Relaxed structures from a DFT study of interstitial H near the interface of Al2O3 on Si(001)

They can include metastable forms and reference structures, such as a clean host or a free molecule. Learned potentials proposed many of the starting structures, and made any amorphous part.

A periodic cell (Al108H9O186Si208, charge +1), relaxed in HSE06:
511
Lattice="10.8885 10.8885 0 -10.8885 10.8885 0 0.0498 0.3116 31.9149" pbc="T T T"
O 1.401 4.191 0.091
O -6.884 7.072 0.141
O 4.008 7.071 0.128
O 1.431 15.128 0.067
Si 0.218 5.279 0.549
Si 5.092 5.911 0.547
Si -4.892 10.417 0.495
Si 5.999 10.409 0.535
Si -2.504 2.579 0.569
Si -5.786 5.932 0.573
Si -2.533 13.469 0.56
Si 0.223 16.184 0.555
Si -0.191 0.463 0.677
Si 2.527 3.157 0.739
Si -7.869 8.239 0.736
Si 3.019 8.228 0.739
Si 7.72 8.748 0.673
Si -3.176 8.751 0.666
Si -0.215 11.326 0.7
Si 2.536 14.069 0.729
Si 1.364 6.936 1.828
Si -4.032 12.211 1.84
Si 6.87 12.216 1.845
Si 1.364 17.84 1.83
Si -1.344 4.164 1.903
Si -4.108 6.978 1.881
Si 6.778 6.96 1.861
Si -1.418 9.688 1.899
Si 9.489 9.7 1.876
Si -1.342 15.046 1.889
Si 1.403 1.533 2.009
Si 4.088 4.323 1.985
Si -6.592 9.662 2.004
Si 4.291 9.65 2.018
Si 1.404 12.427 1.983
Si 4.091 15.22 1.994
Si -2.717 5.575 3.188
Si 0.007 8.292 3.186
Si 2.815 11.017 3.245
Si -5.396 13.701 3.155
Si 5.496 13.704 3.155
Si -2.715 16.458 3.178
Si 0.007 19.192 3.182
Si 2.687 5.63 3.325
Si -8.069 11.011 3.251
Si -0.024 13.727 3.339
Si 2.686 16.528 3.324
Si -0.026 2.842 3.351
Si 5.514 8.242 3.394
Si -5.379 8.259 3.398
Si -2.709 11.008 3.36
Si 8.194 11.006 3.354
Si -4.06 15.074 4.549
Si -4.064 4.19 4.553
Si -1.359 6.936 4.573
Si -9.495 9.644 4.563
Si 1.391 9.647 4.558
Si -6.757 12.4 4.601
Si 4.132 12.402 4.597
Si 1.357 15.114 4.648
Si -1.358 17.826 4.562
Si -1.352 1.477 4.702
Si 1.359 4.223 4.657
Si -6.813 6.937 4.687
Si 4.079 6.928 4.688
Si -4.034 9.625 4.718
Si 6.862 9.619 4.707
Si -1.352 12.366 4.694
Si 0.044 0.091 5.973
Si 2.742 2.838 5.971
Si -2.735 2.862 5.989
Si -5.43 5.529 5.955
Si 5.464 5.523 5.957
Si -0.012 5.585 5.979
Si -8.178 8.302 5.994
Si -2.677 8.254 6.021
Si 2.714 8.305 5.988
Si -5.434 11.019 5.995
Si 0.04 10.982 5.97
Si 5.459 11.018 5.984
Si -2.731 13.748 5.989
Si 2.74 13.732 5.965
Si -0.012 16.475 5.972
Si -2.671 19.139 6.015
Si 1.387 1.46 7.333
Si -1.364 4.212 7.339
Si 4.103 4.183 7.324
Si -4.078 6.887 7.337
Si 1.362 6.933 7.34
Si 6.822 6.885 7.332
Si -6.809 9.65 7.34
Si -1.315 9.634 7.341
Si 4.084 9.654 7.336
Si 1.384 12.356 7.328
Si -1.358 15.102 7.335
Si 4.098 15.079 7.323
Si 1.36 17.815 7.345
Si -1.31 20.515 7.342
Si -4.075 12.371 7.354
Si 6.81 12.373 7.351
Si -0.007 2.815 8.676
Si -2.721 5.548 8.713
Si 2.736 5.543 8.668
Si -5.447 8.267 8.683
Si 0.013 8.283 8.71
Si 5.45 8.266 8.672
Si -8.167 10.981 8.711
Si -2.693 10.992 8.687
Si 2.72 10.991 8.703
Si 8.194 10.988 8.676
Si -5.45 13.72 8.699
Si -0.001 13.713 8.681
Si 5.432 13.727 8.696
Si -2.71 16.435 8.711
Si 2.738 16.435 8.68
Si 0.017 19.166 8.72
Si 1.358 4.181 10.012
Si -1.369 6.94 10.047
Si 4.099 6.891 10.034
Si -4.063 9.621 10.031
Si 6.831 9.621 10.026
Si -6.801 12.34 10.037
Si 4.08 12.352 10.038
Si -4.069 15.06 10.048
Si 1.369 15.072 10.029
Si 1.353 9.637 10.075
Si 9.534 12.335 10.066
Si -1.356 12.354 10.07
Si 6.806 15.065 10.055
Si -1.357 17.815 10.058
Si 4.088 17.789 10.057
Si 1.362 20.513 10.09
Si 2.682 2.779 11.36
Si -5.4 5.564 11.416
Si -0.013 5.552 11.352
Si 2.714 8.233 11.377
Si -2.726 8.276 11.437
Si 8.163 8.267 11.429
Si -5.394 11.013 11.373
Si 5.476 11.005 11.359
Si -2.745 13.696 11.434
Si 2.695 13.676 11.391
Si 8.129 13.671 11.414
Si -5.399 16.433 11.396
Si 0.021 16.452 11.378
Si 2.721 19.135 11.429
Si -0.021 10.98 11.455
Si 10.866 10.961 11.46
Si 4.122 9.611 12.639
Si -6.772 14.992 12.63
Si -1.407 4.21 12.678
Si 1.327 6.885 12.737
Si -6.74 9.634 12.674
Si 4.118 15.023 12.665
Si -1.368 15.114 12.698
Si 1.341 1.449 12.79
Si -4.044 6.909 12.834
Si 9.489 9.601 12.846
Si -1.43 9.66 12.837
Si -4.08 12.325 12.84
Si 1.341 12.34 12.809
Si 6.8 12.296 12.826
Si -4.044 17.778 12.809
Si 1.339 17.78 12.804
Si 2.747 5.423 13.921
Si -0.141 2.844 14.042
Si -8.085 10.945 14.037
Si 2.772 10.881 14.031
Si 2.808 16.369 14.002
Si -0.078 8.224 14.112
Si 5.419 8.29 14.055
Si -5.383 8.377 14.105
Si -5.507 13.7 14.123
Si 5.4 13.692 14.117
Si -0.089 13.768 14.082
Si -2.688 5.476 14.186
Si -2.637 16.425 14.176
Si -0.06 19.11 14.219
Si 8.092 10.908 14.266
Si -2.75 11.016 14.314
Si 4.017 6.851 15.219
Si 1.387 4.101 15.283
Si 1.418 15.042 15.337
Si 4.138 17.809 15.267
Si 1.335 9.59 15.374
Si 4.063 12.262 15.439
Si -4.097 15.073 15.415
Si 1.424 20.514 15.38
Si -6.83 12.299 15.511
Si 9.435 12.415 15.527
Si 6.742 15.026 15.531
Si -1.362 6.863 15.592
Si 6.688 9.49 15.649
Si -1.422 12.543 15.614
Si -4.163 9.664 15.711
Si -1.361 17.736 15.728
Si -10.44 11.444 16.437
Si 0.465 11.463 16.473
Si -8.752 13.147 16.533
Si 2.2 13.158 16.511
Si 5.574 5.776 16.572
Si 2.515 7.967 16.591
Si 2.678 18.979 16.633
Si 0.373 5.645 16.669
Si -5.22 5.877 16.684
Si 0.521 16.65 16.773
Si -2.932 8.056 16.949
Si 5.466 11.081 16.931
Si 7.766 13.42 16.962
Si -3.116 13.654 17.022
Si -5.335 11.316 17.083
O 1.533 17.893 17.144
Si -3.043 18.842 17.088
O 1.42 6.845 17.331
O -4.042 6.872 17.325
O -4.046 12.326 17.253
O 6.819 12.012 17.41
O -4.224 17.641 17.46
H 4.755 5.077 17.581
O 3.522 8.534 17.654
O -7.266 8.596 17.815
H 4.909 16.227 17.829
H -10.721 11.146 17.865
H 0.272 11.087 17.903
O 0.237 4.882 18.126
O 2.178 2.453 18.182
O 2.424 13.389 18.154
O 0.543 15.912 18.245
O -2.267 8.722 18.287
O 8.42 8.623 18.44
O 4.805 10.867 18.427
O 7.902 13.78 18.549
O -3.019 14.307 18.497
O -5.913 11.197 18.574
H -1.901 10.771 18.773
Al 4.055 9.303 19.088
Al 1.032 3.634 19.227
Al 7.339 11.959 19.248
Al 1.146 6.31 19.261
O 5.55 8.223 19.328
O -9.279 10.074 19.34
O 2.209 10.239 19.293
O -1.932 11.552 19.337
Al -9.146 11.79 19.293
Al 2.146 11.973 19.275
Al 1.214 14.557 19.265
O 8.981 11.386 19.425
Al -7.125 8.409 19.519
O 2.342 4.857 19.565
Al 6.198 6.639 19.615
O 0.641 12.91 19.645
O 0.404 2.031 19.682
O -0.63 6.878 19.732
O 2.592 15.596 19.74
O -5.514 15.937 19.73
O -3.034 5.315 19.801
O -5.401 7.67 19.759
O -3.095 16.714 19.791
Al 1.215 16.964 19.798
Al -1.539 8.399 19.853
Al 8.659 9.629 19.921
Al -3.884 15.011 19.95
O 5.495 15.542 19.927
O 2 7.619 19.962
O 2.287 18.415 20.045
Al -4.544 6.187 20.117
Al -3.38 12.27 20.135
O -0.168 18.077 20.108
O 6.14 12.879 20.159
Al 7.15 14.492 20.191
O 6.941 10.394 20.31
Al -6.21 11.342 20.349
O -4.718 13.371 20.3
Al 1.411 9.145 20.424
O -7.852 12.14 20.413
Al 0.916 19.706 20.37
O 0.001 4.479 20.544
Al 3.824 4.729 20.505
Al -1.442 5.486 20.456
Al -0.75 12.335 20.496
Al -1.002 1.519 20.578
O -0.351 9.502 20.552
Al 4.957 11.514 20.583
O 3.289 12.285 20.551
O 0.309 15.504 20.594
Al -1.804 17.596 20.639
O -6.484 9.609 20.652
Al 3.985 15.35 20.749
O 4.417 9.806 20.787
O -4.204 10.809 20.787
O -0.673 20.506 20.797
Al -4.744 8.993 20.89
O -2.12 13.338 20.941
O -2.172 2.781 21.006
O -2.917 8.352 20.989
Al 5.995 8.905 21.001
O -2.743 19.109 21.116
O 5.924 7.054 21.433
O -6.825 14.301 21.684
O 3.417 5.795 21.92
O -4.62 6.473 21.868
O -0.04 11.704 21.926
O -3.885 15.062 21.92
O -0.231 0.9 22.02
O 4.25 14.111 21.991
O -6.062 11.948 22.127
Al -7.854 12.806 22.052
O 6.875 14.845 22.093
O 3.492 16.499 22.087
O -1.756 16.576 22.133
O 1.421 20.106 22.142
O -1.722 5.326 22.206
O 1.564 9.387 22.188
Al 3.026 12.832 22.212
Al -5.178 13.588 22.157
Al -0.29 15.511 22.212
O 1.58 3.282 22.336
Al -0.069 4.324 22.331
O 5.222 11.785 22.347
Al -0.148 9.99 22.497
O 1.68 14.029 22.473
Al -0.202 20.92 22.517
Al 4.742 6.68 22.613
Al 5.833 13.477 22.626
O -4.655 9.168 22.724
Al -2.526 13.956 22.698
Al -2.456 3.153 22.845
Al -6.092 6.53 22.822
Al -2.677 8.499 22.791
O 6.298 9.273 22.82
Al -4.233 10.984 22.775
O -3.663 12.648 22.832
Al 2.394 4.744 22.915
Al 8.245 8.531 22.902
O -0.83 8.316 23.03
Al -3.569 5.548 23.111
O 0.874 5.676 23.055
Al 6.747 11.021 23.14
O -0.78 14.023 23.09
Al 2.319 15.571 23.065
Al -3.489 16.45 23.104
O 0.839 16.561 23.124
O -2.497 10.282 23.176
O 7.411 12.643 23.179
O -0.846 19.223 23.22
O -6.83 8.009 23.285
O 4.071 8.084 23.347
O 8.439 10.29 23.298
O -8.711 11.883 23.298
O -0.749 3.06 23.375
Al -8.378 8.816 23.419
O 2.268 11.788 23.389
Al 0.544 12.703 23.424
Al 0.473 1.717 23.519
Al 2.536 8.877 23.506
O -5.287 16.542 23.756
Al 0.094 7.046 23.919
O -3.099 7.169 23.896
O -3.175 18.055 23.906
O -5.51 13.823 23.997
Al 0.107 17.969 24.022
O -5.312 5.614 24.088
O -0.127 10.876 24.184
O -2.773 15.214 24.217
O -2.837 4.346 24.287
Al -5.84 9.265 24.261
O 5.368 13.7 24.338
O -0.074 21.745 24.261
O 3.091 4.288 24.436
Al 5.059 9.239 24.376
O -5.067 10.913 24.446
O 1.489 7.95 24.576
O 3.074 15.102 24.553
O 1.551 18.807 24.62
O -7.597 9.867 24.659
O 5.82 10.852 24.737
Al -6.043 15.299 24.703
Al -1.748 10.542 24.781
O 3.261 9.806 24.872
Al 9.212 10.517 24.883
Al 4.811 15.224 24.916
Al -5.705 12.42 25.015
Al -8.635 11.394 25.062
Al 2.155 11.397 25.152
O 1.062 13.036 25.244
O 1.12 2.096 25.296
O -0.559 6.18 25.314
Al 5.083 12.304 25.33
O -0.577 17.065 25.372
Al -1.955 5.092 25.569
Al -3.429 7.709 25.586
Al 7.474 7.688 25.635
O -5.115 8.337 25.612
O -2.291 9.09 25.642
O -7.344 12.557 25.598
Al -1.952 15.945 25.58
O 5.784 8.259 25.664
O 8.62 9.053 25.688
Al 2.406 3.21 25.801
O 3.427 12.499 25.812
Al 2.33 14.104 25.921
Al 2.057 8.519 26.214
O -2.304 11.531 26.155
O 8.574 11.477 26.249
Al 2.063 19.364 26.257
O -3.114 6.133 26.401
O -9.346 10.268 26.441
O -3.125 16.977 26.407
O 1.418 10.291 26.453
O -4.944 12.974 26.528
O -6.283 15.371 26.47
O 1.907 4.927 26.6
O 1.874 15.844 26.617
O 4.529 15.306 26.655
O -0.963 4.265 26.799
O 3.518 7.494 26.766
O 5.873 12.889 26.78
O -0.97 15.125 26.818
O 3.527 18.363 26.792
Al 0.322 5.791 26.912
Al 0.302 16.665 26.978
Al 3.449 5.768 27.07
O 0.85 7.567 27.164
Al -3.49 12.293 27.166
Al 3.393 16.647 27.174
O 0.86 18.435 27.213
Al -2.628 9.787 27.313
Al 7.405 12.267 27.274
Al -5.616 8.144 27.405
Al 5.257 8.141 27.433
Al 8.282 9.786 27.363
O -3.586 8.31 27.631
O 7.333 8.299 27.663
Al -10.403 10.899 27.743
O -8.024 13.813 27.676
Al -6.083 13.81 27.652
Al 0.414 10.885 27.789
O 2.754 13.827 27.824
Al 4.738 13.798 27.834
O -0.941 9.745 27.942
O -0.881 20.642 27.919
Al -1.156 3.025 27.995
Al -1.181 13.898 28.021
Al -3.222 6.61 28.138
Al -3.221 17.485 28.149
O -3.79 10.915 28.189
O -2.89 13.566 28.176
O 8.025 13.582 28.2
O -0.215 1.557 28.317
O -5.174 6.579 28.283
O 5.722 6.585 28.28
O 7.122 10.89 28.301
O -6.138 9.457 28.355
O 4.75 9.479 28.351
O -0.255 12.434 28.363
O -1.399 6.897 28.48
Al -0.22 8.162 28.453
O -1.379 17.766 28.483
Al -0.211 19.059 28.486
O 0.561 5.272 28.671
O 0.549 16.124 28.732
Al 1.965 4.24 28.76
O 3.374 5.324 28.83
O -6.377 12.279 28.75
O -9.024 10.991 28.941
O 4.425 12.273 28.898
Al -8.104 12.477 28.918
O -5.232 14.711 28.943
O 3.346 16.215 28.947
O 1.805 10.957 28.967
Al 2.698 12.45 29.02
Al 1.94 15.111 28.979
Al -5.38 10.779 29.111
O 5.65 14.71 29.054
Al 5.489 10.779 29.167
O -2.869 5.262 29.279
O -2.884 16.144 29.293
Al 5.049 5.435 29.421
Al -3.56 14.554 29.539
Al 5.061 16.348 29.467
Al -1.02 5.443 29.613
Al 7.35 14.571 29.561
Al -1.045 16.318 29.645
O -0.923 3.549 29.681
O -0.977 14.423 29.709
O 1.712 2.755 29.807
O 0.563 8.613 29.864
O 0.571 19.549 29.884
O 1.637 13.592 29.955
Al 0.042 2.125 30.164
Al -0.047 12.975 30.22
Al -9.447 9.995 30.384
Al 1.397 9.95 30.404
O -5.162 10.914 30.836
O 5.712 10.888 30.883
O -10.434 11.387 31.035
O -5.351 16.458 31.046
O 0.383 11.321 31.054
O 5.587 16.506 31.076
O -0.577 6.024 31.178
H -2.702 8.663 31.206
H 8.172 8.678 31.202
O -3.346 14.067 31.16
O 7.575 14.085 31.175
O -0.59 16.927 31.193
O -8.266 9.607 31.523
O 2.596 9.594 31.534
H -7.533 13.697 31.571
H 3.399 13.75 31.569
O -1.086 2.006 31.891
O -1.113 12.875 31.896
